[DFT (r2SCAN)] BePtSi (space group Pnma): E_f = -0.55 eV atom⁻¹
[r²SCAN+rVV10] Mo2ZnS7 (space group P-421m): E_f = -0.40 eV atom⁻¹
[DFT (r2SCAN)] MoCuSe2F (space group P-6m2): E_f = -0.87 eV atom⁻¹
[DFT (r2SCAN)] ZrMgSc2As4 (space group Cmmm): E_f = -1.28 eV atom⁻¹
[r²SCAN+rVV10] ilmenite-type ZnTiO3 (space group R-3): E_f = -2.71 eV atom⁻¹ [lab value: formation enthalpy -309.1 kcal/mol (298 K)]
[DFT (r2SCAN)] Y3Rh2ZnSn3 (space group P-62m): E_f = -0.80 eV atom⁻¹
[r²SCAN+rVV10] MgCs3BrCl4 (space group I4/mcm): E_f = -2.26 eV atom⁻¹
[DFT (r2SCAN)] Ac2AsTe (space group R-3m): E_f = -1.84 eV atom⁻¹